First-principles data

With r2SCAN+rVV10+SOC, we obtain for a Nb_Hf center (site 1 of 2) in Hf₃ZrC₄ (space group #123) (1 of 12 replaced) (remark: doubtful: it includes the strain energy of another functional's geometry) a substitution energy of 0.68 eV. Calculations on a Li_Cu center in CuCr₂S₄ (space group #227) (1 of 4 replaced) with DFT-PBEsol yield a substitution energy of -1.03 eV. Calculations on a Ga_In center in tetragonal AgInS₂ (1 of 10 replaced) with SCAN+rVV10 (remark: doubtful: it includes the strain energy of another functional's geometry) yield a substitution energy of -0.20 eV. With r2SCAN+D3(BJ)-ATM, we obtain for a Cl_S center in AgInGeS₄ (space group #82) (1 of 20 replaced) (remark: doubtful: it includes the strain energy of another functional's geometry) a substitution energy of 0.43 eV. Calculations on a Rh_Ca center in CaAl₂O₄ (space group #11) (1 of 4 replaced) with AM05 (remark: doubtful: it includes the strain energy of another functional's geometry) yield a substitution energy of 8.21 eV. With MACE-MPA-0 (machine-learned potential), we obtain for a Ge_In center (14-fold site) in LaY₂In₃ (space group #123) (1 of 12 replaced) a substitution energy of -0.01 eV. Calculations on an As_Se center (site 1 of 2) in Ta₂WSe₂Te₄ (space group #156) (1 of 8 replaced) with rVV10 (remark: doubtful: the cells may differ in a second way, such as a distortion that only some of them made, so their differences needn't come from the stated change) yield a substitution energy of 0.96 eV. With MS0, we obtain for a Sn_Sb center in Y₄SbAsSe₂ (space group #10) (1 of 4 replaced) (remark: doubtful: it includes the strain energy of another functional's geometry) a substitution energy of 0.67 eV. With PET-OMat-S+D3(BJ) (machine-learned potential), we obtain for a S_As center (site 1 of 2) in In₃PAsSb (space group #6) (1 of 4 replaced) a substitution energy of -0.62 eV. Calculations on Ti substituting for Cu in Cu3AsS4 (space group P-43m) (1 in 12) with DFT-PBEsol yield a substitution energy of -2.22 eV. With DFT-HSE06, we obtain for a Cd_Zn center (14-fold site) in Pd₄Zn₂GaSn (space group #123) (1 of 8 replaced) a substitution energy of 0.18 eV. Calculations on a Ta_Nb center (next to 6 Nb and 2 Ti) in TiNb₈ (space group #139) (1 of 24 replaced) with DFT-HSE06 yield a substitution energy of -0.03 eV.